crystal & case & functional & Hirshfeld atomic charge of Co [e] & charge on the Cp moiety from Hirshfeld population analysis [e] & Hirshfeld charge on the butadiene ligand [e] & Co Hirshfeld spin population & Hirshfeld spin population on the Cp ligand & Hirshfeld spin population on the butadiene ligand \\
\hline
gaseous CoCp(C4H6)⁺ & doublet, cation of: (butadiene)(cyclopentadienyl)cobalt & ωB97X-D3(BJ) & 0.22 & 0.34 & 0.44 & 0.95 & 0.01 & 0.03 \\